Calculated properties

Zr₄HgGeC₂ in P6̄m2; DFT-PBE; heat of formation -0.78 eV per atom
ZnCd₂Hg₃S₃Te₃ in Cm, +1% (001) biaxial strain; r2SCAN+rVV10; cell volume per atom 29.1 Å³/atom
AlB₇N₈ in Cmm2, -3% [001] uniaxial strain; GFN1-xTB (tight binding) (remark: doubtful: it relaxed to a cell whose proportions differ from the given one's by over 8%); calculated min. direct gap 2.565 eV
Al₅PAs₄ in I4̄, -3% (001) biaxial strain; HSE06@PBE; calculated min. direct gap 2.212 eV
Ge₂Si in I4̄m2, (001)-plane biaxial strain: +2%, cell clamped out of plane; DFT-r2SCAN; lowest optical phonon frequency at Γ (imaginary shown as negative) 94.11 cm^-1
MoZrS₄ in Cmmm, under an applied pressure of 1 GPa; GFN1-xTB (tight binding) (remark: doubtful: it relaxed to a cell whose proportions differ from the given one's by over 8%); cell volume per atom 20.8 Å³/atom
FeCo₇ in Cmm2; MACE-MPA-0 (machine-learned potential); cell volume per atom 11.0 Å³/atom
HfWNbC3 in P3m1, on the lattice of HfWVC3; DFT-PBEsol; calculated Eg 0.00 eV